Compound & Space group & Case & Method & Remark & Result \\
\hline
cubic diamond (carbon) & - & Be on a lattice site adjacent to Be on a lattice site (BeC–BeC), charge +1, spin 1/2, about Cs symmetry, nucleus: Be with 3 C at 1.80 to 1.86 Å and 1 Be at 1.84 Å, part of the defect, 1.8 Å from the atom with the most spin & HSE06 & - & ⁹Be hyperfine tensor principal value of least absolute size 3.97 MHz; ⁹Be hyperfine tensor principal value intermediate in absolute size 9.48 MHz; principal hyperfine value of Be-9, largest in magnitude 10.2 MHz \\
Ge(111):H (1 H per top Ge) & - & etch step (*Ge)GeH3 + HCl(g) → *GeH + GeH3Cl(g) (HCl breaking the last Ge-Ge back bond), 1.25 nm² supercell & RPBE//r²SCAN+rVV10 & not checked against measurements & ΔE_ads prior to reaction (< 0 when bound) 0.08 eV; overall reaction energy (isolated reactants to isolated products) -0.24 eV; reaction energy from separated reactants to adsorbed products -0.11 eV; desorption energy of the gas-phase product -0.13 eV \\
wurtzite ZnO & P63mc & Te on O's site, charge +1, spin 1/2, about C1 symmetry, nucleus: O with 4 Zn at 1.94 to 1.99 Å, 3.25 Å from the atom with the most spin & PBEsol on HSE06 geometries & - & isotropic ¹⁷O hyperfine constant A_iso -6.66 MHz; A_dip(¹⁷O) (A∥ = A_iso + 2A_dip) -5.90 MHz; ¹⁷O nuclear quadrupole coupling e²Qq/h -1.66 MHz; N↑ − N↓ in the atom's Voronoi cell 0.036 electrons \\
OH⁻-mediated In–As bond scission in the InAs model cluster In(OH)2(H2O)-AsH2 in water & - & 4 additional explicit waters, 1 M etchant, alternative (not the lowest) path, hydrolysis & r²SCAN-D4/SMD//B3LYP-D4 & this method missed its lab check; the metal has fewer neighbors than in many solids, so may react far more easily than its film; the metal may hold too few waters; ωB97M-V's barriers on metals are below measured ones & Gibbs energy of activation at 25 °C taken as the largest increase from the reactants or any preceding minimum 119.1 kJ/mol \\
a-InGaZnO (In:Ga:Zn = 1:1:4) & - & O atom (bonded to 2 In and 2 Zn; 2.57 Å from the defect) at an O vacancy holding two H (charge 0; as two H on metals; the missing O was bonded to 1 In, 1 Ga and 2 Zn; nearest metals Ga at 1.8 Å, Zn at 2.1 Å, In at 2.4 Å, Zn at 2.6 Å and Ga at 3.3 Å) & r²SCAN & such values missed their lab check; a learned potential made the glass & ¹⁷O NMR quadrupolar coupling parameter C_Q -0.87 MHz; quadrupolar asymmetry 0.77 \\
hexagonal La2O3 & P-3m1 & Sr on La's site next to Y on La's site, charge -1 & r²SCAN & - & net atomic charge from Bader analysis for one O atom 3.4 Å from the center of the defect -1.45 e; net atomic charge from Bader analysis for one O atom 3.5 Å from the center of the defect -1.45 e; net atomic charge from Bader analysis for one O atom 4.0 Å from the center of the defect -1.39 e; net atomic charge from Bader analysis for one O atom 4.1 Å from the center of the defect -1.38 e; net atomic charge from Bader analysis for one O atom 4.2 Å from the center of the defect -1.38 e; net atomic charge from Bader analysis for one La atom 4.2 Å from the center of the defect 2.09 e \\
4H-carborundum & - & Be dopant on a C site (BeC), 4H polytype, charge +1, spin 3/2, on the quasi-cubic site of C, about C3v symmetry, nucleus: C with 4 Si at 1.87 to 1.89 Å, 3.12 Å from the atom with the most spin, mean of 6 alike & HSE06 & this charge is never the stable one & carbon-13 contact hyperfine coupling 5.69 MHz; b(¹³C) (where A∥ = a + 2b) 2.41 MHz; N↑ − N↓ in the atom's Voronoi cell 0.067 electrons; PAW-sphere s spin population of the atom 0.004 electrons; net p-electron spin within the atom's projector augmented-wave sphere 0.038 electrons \\
a Si vacancy near the interface of Si4O5N2 on Si(001) & - & 1.0 Å into the Si from interface 1, at a site bonded to 1 O + 3 Si & HSE06 & one site in one model; one charge is only metastable; a nearby site is lower; a lower state of another sort isn't counted; not converged with the cell's size; this method missed its lab check & -1/-2 trap level above the silicon valence band edge 1.44 eV; E_CBM(Si) − ε(-1/-2) -0.31 eV; -1/-2 CTL referenced to the VBM of amorphous Si4O5N2 3.94 eV; E_CBM(a-Si4O5N2) − ε(-1/-2) 2.07 eV \\
adsorbed Cl monomer on the clean (0001) surface of beta-Si3N4 & - & - & r²SCAN+rVV10 & not checked against measurements; a lower site may have been missed; probably depends on the cell's size; the surface is metastable, as it has a lower form; one such structure, met by chance & E_ads (free-atom reference) after it has entered or rearranged the surface -3.530 eV \\
an adlayer of AlF on Al-terminated Ni2Al3(10-11) & - & 1.21 nm² cell & optB88-vdW//rev-vdW-DF2 & not checked against measurements; lies above a mixture of thinner and denser layers in rev-vdW-DF2 & average binding energy per adsorbate at 2.5 per nm², with negative meaning bound -1.89 eV; average binding energy per adsorbate at 4.1 per nm², with negative meaning bound -1.80 eV; average binding energy per adsorbate at 6.6 per nm², with negative meaning bound -1.91 eV \\
Ga2O3 in the amorphous state & - & H atom (neighbours Ga at 1.54 Å (which has 3 O); nearest O at 2.48 and 2.61 Å) at interstitial H (charge -1; as H on metal; nearest metals Ga at 1.5 Å, Ga at 2.5 Å, Ga at 2.8 Å, Ga at 3.0 Å and Ga at 3.2 Å) & HSE06 on r²SCAN geometries & such values missed their lab check, which had only other elements; a learned potential made the glass; usually not the lowest form at this charge; includes a lasting rearrangement of the glass & nuclear quadrupole coupling constant C_Q of ²H 0.083 MHz; quadrupolar asymmetry 0.09 \\
LaAlO3 in the amorphous state & - & reaction Al-O + H2S → Al-SH + H-O of one molecule with one Al-O bond, for cleavage of one typical Al–O bond of length 1.76 Å, Al center bound to 4 O, departing O bound to 2 Al and 1 La, angles at O of 120° and 134° to the bond & r²SCAN+rVV10 & this method missed its lab check on reaction energies; a learned potential made the glass; other bonds change too; the search is unsure in glasses with a metal; the molecule falls apart with no barrier; the attacked bond doesn't fully break & free energy change of the reaction at 25 °C with every gaseous species at 1 bar 2.75 eV; free energy change of the reaction at 400 °C with every gaseous species at 1 bar 3.43 eV; free energy change of the reaction at 900 °C with every gaseous species at 1 bar 4.30 eV \\
Al:CdS in the wurtzite (P6₃mc) phase at [Al] = 1.2×10²¹ cm⁻³ (6.25% of the Cd sites) & - & periodic impurity array (q = 0), undoped r2SCAN+rVV10 latt. params., w/o SOC & HSE06 on r²SCAN geometries & not checked against measurements & dopant scattering strength for electrons 0.85 eV from the band edge at scattering vector 0.47 Å⁻¹, as rms matrix element times cell volume 86 eV Å³ \\
amorphous In-Ga-Zn oxide (In:Ga:Zn = 2:3:1) & - & O atom (bonded to 2 In and 1 Ga; 3.84 Å from the defect) at interstitial H (charge -1; as H on metal; nearest metals In at 1.7 Å, In at 3.0 Å, Ga at 3.1 Å, Ga at 3.3 Å and Ga at 3.6 Å) & LAK on r²SCAN geometries & such values missed their lab check; a learned potential made the glass; usually not the lowest form at this charge & ¹⁷O NMR quadrupolar coupling parameter C_Q 4.52 MHz \\
titanium diboride & P6/mmm & Bi dopant on a B site (BiB), rich limits from the elemental reference phases or the onset of spontaneous vacancy formation, neglecting secondary compound phases & optB86b-vdW on r²SCAN geometries & not checked against measurements; may not be converged with the cell's size & solution energy of Bi under Ti-rich conditions, relative to bulk Bi 10.31 eV; solution energy of Bi under B-rich conditions, relative to bulk Bi 11.96 eV \\
O_i near the a-Al2O3/a-In3GaZn2O8 interface & - & depth 2.4 Å in a-In3GaZn2O8 from interface 1, q = +2: 2 Ga and 1 O neighbours, q = -2: 2 Ga and 1 Zn neighbours & HSE06 & one site in one model; the defect moves or rebonds away from this site & total spin magnetic moment (q = +1) 1 Bohr magnetons; length of the shortest bond formed by the O atom, with Ga, charge state +1 1.770 Å; net atomic charge on the O atom from IAO population analysis, charge state +1 -0.88 e; Hirshfeld spin population of the most spin-polarized atom, O, charge state +1 0.49 Bohr magnetons \\
the aqueous cleavage of the Si-Si bond of SiH(SiH3)(OH)-SiH3 (a cluster model of silicon) by F⁻ with NH4⁺ & - & 3 further explicit waters, etchant at 1 mol/L, its parts already together, associative path & ωB97M-V/SMD//B3LYP-D4 & this method missed its lab check & electronic energy of the reactant complex relative to the isolated reactants -47.1 kJ/mol; relative electronic energy of TS1 (Si–F bond forming, separated reactants = 0) -28.2 kJ/mol; electronic energy of the first intermediate (adduct) relative to the separated reactants -31.8 kJ/mol; second-transition-state electronic energy ΔE measured from the isolated reactants (Si–Si bond scission) -2.9 kJ/mol; INT2 electronic energy relative to infinitely separated reactants (bond broken, new substituent on the central atom) -6.2 kJ/mol; electronic energy of the third transition state (hydrogen transfer) with respect to the separated reactants 0.9 kJ/mol \\
InGaZnO4 in the amorphous state & - & O atom (bonded to 1 In, 1 Ga and 1 Zn; 3.09 Å from the defect) at an O vacancy holding one H (charge -1; as H on metal; the missing O was bonded to 2 Ga and 1 Zn; nearest metals Ga at 1.4 Å, Zn at 1.9 Å, Ga at 2.3 Å, Ga at 3.0 Å and Zn at 3.4 Å) & r²SCAN & not checked against measurements; a learned potential made the glass; it may ionize in a larger cell; metals trap two of the electrons, and in HSE06 such forms are almost never as stable as charge +1; without the cell's charged background, about 0.2 eV higher per unit of positive charge; with the core hole its sign may differ & initial-state O 1s core-level binding energy shift relative to the O average in the defect-free film -0.34 eV; O 1s binding energy shift in the initial-state approximation, relative to the same atom without the defect -0.05 eV \\
(2×1) Si(100) with F on every dimer atom, one each & - & etch step (*Si)2(*SiF)CF + F(g) → (*Si)2CF2 + *SiF• (F• breaking the C-Si dimer bond, from the C side; C in place of the reacting Si atom), surface unit cell of 1.18 nm² & r²SCAN+rVV10 & not checked against measurements & ΔE (separated reactants → product, best site) -2.64 eV \\
galena (lead monosulfide) & Fm-3m & Al dopant on a Pb site (AlPb) & HSE06 & - & shortest Al–S bond length, q = +1 2.28 Å; Al dopant offset from the lattice site at q = +1 0.66 Å \\
ZB indium monophosphide & - & Cd dopant on an In site adjacent to a vacant P site (CdIn–VP), most stable geometry for each charge state & HSE06 & - & change in defect formation energy at -1.5% volumetric strain under hydrostatic deformation, charge state 0 -76 meV; change in defect formation energy at +1.5% volumetric strain under hydrostatic deformation, charge state 0 54 meV; E_f(ε) − E_f(0) for charge state q = 0, biaxial strain ε = -2% in the (001) plane, most favorable orientation -203 meV; E_f(ε) − E_f(0) for charge state q = 0, biaxial strain ε = +2% in the (001) plane, most favorable orientation 3 meV; ΔE_form (-1% strain, uniaxial stress ∥ [110], q = 0, most stable orientation) -81 meV; ΔE_form (+1% strain, uniaxial stress ∥ [110], q = 0, most stable orientation) -2 meV \\
AlN(10-10):F,H (F on each top Al, H on each top N) & - & recoil ejection of F from the surface, fluorine at the very top of the slab, attached through 1 F–Al bond, recoiling perpendicularly outward, 0 K, 0.93 nm² cell & r²SCAN & - & F–Al bond length to the surface before the recoil 1.67 Å; pre-recoil Bader charge Q_B of the F that receives the kick -0.85 e; average QTAIM charge of the Al atoms directly bonded to it before the impulse 2.43 e \\
ordered Mg0.5Zn0.5Se & P-4m2 & Pd dopant on a Mg site (PdMg), ordered alloy & r²SCAN+rVV10 & the spin is unsure & number of unpaired electrons in the 0 charge state 2; number of unpaired electrons in the -1 charge state 1; number of unpaired electrons in the -2 charge state 0.0; μ_Pd in the PAW sphere at defect charge state q = 0 0.91 Bohr magnetons; μ_Pd in the PAW sphere at defect charge state q = -1 0.59 Bohr magnetons \\
baddeleyite-type hafnium(IV) oxide & - & Ca dopant on a Hf site adjacent to a N dopant on an O site (CaHf–NO), charge 0, spin 1/2, on the O site with 3 Hf at a mean 2.08 Å, about C1 symmetry, nucleus: O with 3 Hf at 2.05 to 2.12 Å, 2.53 Å from the atom with the most spin & HSE06 & - & net p-electron spin within the atom's projector augmented-wave sphere 0.024 electrons \\
platinum dialuminide & Fm-3m & fluorite structure, [100] tension at a constant hydrostatic pressure of 8 GPa, other stress components relaxed, stress and strain relative to the hydrostatic state & r²SCAN & past the first instability in r2SCAN & ΔH at tensile strain ε = 10% 43.6 meV/atom; ΔH at tensile strain ε = 12.5% 65.2 meV/atom; ΔH at tensile strain ε = 15% 90.8 meV/atom; ΔH at tensile strain ε = 17.5% 120.8 meV/atom; ΔH at tensile strain ε = 20% 155.3 meV/atom; ΔH at tensile strain ε = 22.5% 195.3 meV/atom \\
amorphous Si40C44H60 (SiC:H, [H] = 42 at.%) & - & reaction Si-Si + H2S → Si-SH + H-Si of one molecule with one Si-Si bond, at one 2.4 Å bond picked for a low transition state, with the attacked Si bonded to 3 C and 1 Si, and the leaving Si to 3 C and 1 Si at angles of 96°, 101° and 118° to the bond, in the product & r²SCAN+rVV10 & the glass is a bond-switching model; other bonds change too & partial charge of the attacked silicon from Bader analysis 2.69 e; AIM charge on the departing silicon atom 2.70 e; QTAIM charge of the molecule's S atom -0.56 e; transferred-H Bader charge -0.75 e \\
amorphous In-Ga-Zn oxide (In:Ga:Zn = 1:4:1) & - & O atom (neighbours Ga at 1.85 Å (which has 4 O), Ga at 1.86 Å (4 O), In at 2.23 Å (5 O); 2.84 Å from the defect) at an O vacancy holding one H (charge +1; as H on metal; the missing O was bonded to 1 In and 2 Ga; nearest metals Ga at 2.1 Å, In at 2.5 Å, Ga at 2.6 Å, Ga at 3.2 Å and Ga at 3.4 Å) & HSE06 ΔSCF on r²SCAN geometries & not checked against measurements; a learned potential made the glass; without the cell's charged background, about 0.2 eV higher per unit of positive charge & XPS chemical shift ΔE_b of the O 1s level relative to its mean in the defect-free film 0.71 eV \\
S diffusion along the coincidence interface of Ru(0001) with N-terminated TiN(111) & - & matched at 16:13 surface cells, rotated by 13.9°, TiN strained by 0.3% and 0.3% & RPBE & the same calculation in r2SCAN missed its lab check; an idealized interface & energy of S in the substitutional position above its ground-state configuration there 0.00 eV; energy of the S_Ru–V_Ru pair relative to the most stable S state there 0.47 eV \\
HfZrO4 & Pc & La on Zr's site next to Ta on Hf's site, polar orthorhombic phase, Hf and Zr in alternate (001) planes, charge 0 & r²SCAN & such values missed their lab check & initial-state O 1s BE shift vs. pristine bulk (one atom, 3.9 Å from defect center) -0.26 eV; initial-state O 1s BE shift vs. pristine bulk (one atom, 4.2 Å from defect center) -0.21 eV \\
transition state for the abstraction channel leading to SiH2N(CH3)2 + CHF3 in the gas-phase reaction of SiH3N(CH3)2 with CF3 & - & on the doublet surface & ωB97X-D3(BJ) & - & r(Si–H) for the bond being broken 1.61 Å; MBO(Si–H) for the breaking bond 0.67; length of the developing carbon–hydrogen bond 1.63 Å; MBO of the forming C–H bond 0.30 \\
amorphous indium tin zinc oxide (In:Sn:Zn = 1:1:1 in atomic ratio) with interstitial hydrogen & - & model 3 (150 atoms/cell) & HISS & a learned potential made the glass; not checked against measurements & E_c − E(+1/-1) between the ground-state sites of the two charge states (q = -1: hydride only) -0.77 eV; thermodynamic (+1/-1) level measured downwards from the conduction band minimum, with the site optimized separately for each charge state -0.01 eV \\
amorphous SiO2 surface at a coverage of 4.1 OH per nm² & - & C atom (in a molecule with no bond to the surface; bonded to 2 H, N and C; one of 2 alike) of intact adsorbed HNEt2, coverage = 0.69/nm2 & r²SCAN ΔSCF on r²SCAN+rVV10 geometries & not checked against measurements; one small patch, and a learned potential made the glass; the surface is metastable, as it has a lower form; at best metastable, as a reacted form is lower & core-level C 1s binding-energy shift (relative to C bonded to 2 H, N and C in gaseous HNEt2) -0.12 eV; initial-state part of the C 1s shift (relative to C bonded to 2 H, N and C in gaseous HNEt2) 0.70 eV; final-state (screening) part of the C 1s shift (relative to C bonded to 2 H, N and C in gaseous HNEt2) -0.82 eV \\